GeCSi<sub>10</sub> (Cm, #8) was studied in r2SCANh, where its computed bandgap energy equals 0.61 eV.
Within PBEsol, Zn<sub>5</sub>S<sub>2</sub>Te<sub>3</sub> (R3m, #160) is found to have an electron band mass of 0.10 m0.
Within PBE, Si<sub>3</sub>Ge (P-4m2, #115) is found to have an average volume per atom of 21.3 Å³/atom.
Within PBEsol, Th<sub>2</sub>AlH<sub>4</sub> (I4/mcm, #140) is found to have a density of states within about 0.4 eV of the Fermi energy of 0.300 states/eV per atom, a shear modulus (VRH average) of 65.56 GPa, an aggregate Young's modulus Y (VRH) of 162.8 GPa, a C11 of 181.9 GPa, a C12 of 68.46 GPa and a C13 of 57.80 GPa.